| Compound | Symmetry | System | Method | Remark | Result |
|---|---|---|---|---|---|
| Cu8Si | I4/mmm | (100) facet | r2SCAN meta-GGA | - | surface energy 1.71 J/m² |
| Ni3Ga | P63/mmc | - | r2SCAN meta-GGA | - | formation energy -0.26 eV per atom |
| ZrTiIr | Imma | - | r2SCAN meta-GGA | - | elongation of the equilibrium shape 1.01; flatness of the equilibrium shape 1.06; share of the equilibrium shape on its main form of face 31 %; mean surface energy of the equilibrium shape 2.351 J/m²; formation energy of a 5 nm particle -0.518 eV per atom; sphericity of the equilibrium shape 0.97 |
| RuCu2Zn5 | I4/mmm | - | r2SCAN meta-GGA | - | formation energy -0.10 eV per atom |
| Bi2Ge2Se5 | P-3m1 | - | vdW-DF-cx | - | density 6.95 g/cm³; energy above competing phases 8 meV/atom |
| Sc5Zr3N8 | R-3m | N self-interstitial | r2SCAN meta-GGA | - | binding energy of one added N atom -3.16 eV; volume that one added N atom takes up 10.5 Å³; change of the cell's net moment with one N atom added 0.00 μB |
| MnCd15Sn16As24P8 | P1 | - | a learned potential, quasi-harmonic to first order, on a structure that the potential relaxed and DFT didn't | - | mean linear thermal expansion at 300 K by a learned potential 4.6 10⁻⁶/K; mean linear thermal expansion from 300 to 1000 K by a learned potential 5.1 10⁻⁶/K; mean Grüneisen parameter at 300 K by a learned potential 0.60; thermal pressure coefficient at 300 K by a learned potential 0.86 MPa/K |
| HoPdIn | P-62m | (10-11) facet | r2SCAN meta-GGA | - | surface energy 1.27 J/m² |
| Cs3ReN3 | P21/c | - | r2SCAN meta-GGA | - | calculated band gap 1.60 eV |
| PbOsO3 | Fd-3m | (100) facet | r2SCAN+rVV10 | - | work function 4.05 eV |
| MgTiN2 | Pnma | - | r2SCAN meta-GGA | - | magnetic moment 0.00 μB per atom |
| YTaN2 | Pnma | - | r2SCAN meta-GGA | - | energy of the cheapest swap of two unlike atoms 3.08 eV |
| YZrSb | I4/mmm | - | r2SCAN+rVV10 | - | density 6.65 g/cm³; energy above competing phases 14 meV/atom; cohesive energy 5.33 eV/atom; states at Fermi level 0.93 per eV per atom |
| AlTaBr8 | Cmcm | - | an optimally tuned hybrid (PBE-based, with a spin-orbit correction) | - | calculated excess of the least direct gap over the band gap, by the optimally tuned hybrid 0.05 eV |
| Rb2Pb2O3 | I213 | - | r2SCAN meta-GGA | - | volume 24.1 Å³ per atom |
| InGeSe3 | P-31m | Cu at an interstitial site | the study of a defect in DD-RSH-CAM (with r2SCAN+rVV10's lattice and size correction) | - | defect's deepest level by DD-RSH-CAM, from the nearer band edge 0.45 eV |
| Ti3Cd3O | Fd-3m | - | r2SCAN+rVV10 | - | shear modulus 51 GPa; Young's modulus 135 GPa |
| LiCaAs | Pnma | - | derived from HSE06, and from the study of doping limits (r2SCAN, against HSE06's band edges) | - | span between the two doping limits 2.86 eV |
| CoB | Pnma | Ni at an interstitial site | r2SCAN meta-GGA | with one B atom pushed out of its site | volume that one added Ni atom takes up 16.1 Å³ |
| 6R-CaSi2 | R-3m | (10-17) facet | r2SCAN meta-GGA | - | surface energy 0.82 J/m² |
| La4MgMo2O12 | P-1 | element: O | r2SCAN+U | - | energy of a vacancy of O in a face 4.41 eV |
| Ru5Ir | P-62m | (0001) facet | r2SCAN meta-GGA | - | surface energy 2.84 J/m² |
| Hf3ZnN | Cmcm | P at an interstitial site | r2SCAN meta-GGA | with one N atom pushed out of its site | volume that one added P atom takes up 23.2 Å³ |
| Mo8Ga41 | R-3 | interstitial N | r2SCAN meta-GGA | - | binding energy of one added N atom 0.00 eV; volume that one added N atom takes up 13.3 Å³; change of the cell's net moment with one N atom added 0.00 μB |
| Y6Sb5Te | C2/m | (131) facet | r2SCAN+rVV10 | - | surface energy 0.71 J/m² |
| CdSbI | Cmcm | - | rev-vdW-DF2 | - | formation energy -0.26 eV per atom |
| BaZn12 | I4/mmm | - | r2SCAN meta-GGA | - | density 7.07 g/cm³; energy above competing phases 109 meV/atom; cohesive energy 1.62 eV/atom; states at Fermi level 0.27 per eV per atom |
| In2SnTe | I-42d | - | the study of doping limits (r2SCAN+rVV10, against HSE06's band edges) | - | p-type doping limit above the valence-band top 0.09 eV; n-type doping limit below the conduction-band bottom -0.42 eV |
| Sr2NiSi | R3m | - | r2SCAN meta-GGA | - | shear modulus 10 GPa; Young's modulus 27 GPa |
| HfNbAlC | P-3m1 | - | r2SCAN meta-GGA | - | magnetic moment 0.00 μB per atom |
| Ca2ZnWO6 | P21/c | - | r2SCAN+U | - | density 6.06 g/cm³; energy above competing phases 16 meV/atom |
| Li2SrTa2O7 | I4/mmm | (001) facet | r2SCAN meta-GGA | - | ionization energy 5.43 eV |